Calculated properties

Compound, Case, Method, Remark, Result
reaction Ni(Me-amd)2(g) → Ni(s) + 2 CH3CHNCH3(g) + 2 HCN(g) + H2(g), "Me-amd: N,N'-dimethylacetamidinate", ωB97M-V with measured sublimation enthalpies, this method missed its lab check, heat of reaction at 298 K (ΔH) 1.89 eV
thermal ALD of copper on Cu(111) with [CuI]3 as the precursor and Zn(C2H5)2 as the co-reactant, "doses: 10 Pa for 2 s then 100 Pa for 10 s, with 5 s purges", a mean-field microkinetic model on RPBE//rev-vdW-DF2 (worse than guessing on published processes), "this model missed its lab check; growth may be false or begin too cold, as the functionals may put it too far downhill; unlimited, CVD-like growth from an endless supply of gas", net Cu GPC at 400 °C 10 atoms/nm²
alpha-cristobalite SiO2 (101) surface carrying 4.9 × 10¹⁴ single silanols/cm², "band of the Si-O stretch of OH bonded to Hf and Si (one mode per cell) at the reacting site before the step O-HfBr3* + H2O → O-HfBr2(OH)* + HBr (earlier: HfBr4 binds at O-H and loses Br as HBr), 1.6 nm² cell", DFT-PBEsol, "such values missed their lab check in r2SCAN+rVV10; less sure, as it couples to atoms that were held", harmonic vibrational frequency 802 cm⁻¹
Co(CH3N(CH3)CH2CHN(CH3)CH3)Cl2 adsorbed on Co/Si-terminated CoSi2(110), -, RPBE//rev-vdW-DF2, "the same calculation in rev-vdW-DF2 missed its lab check; some starts fell apart, so it may be short-lived", "formation energy E_f with respect to solid cobalt and gaseous CH4, NH3, HCl and H2 7.04 eV"